DFT results

| Crystal | Symmetry | Method | Conduction-band effective mass [m_e] |
|---|---|---|---|
| Sr2Sc4SO7 | C2/m | r²SCAN | 0.83 |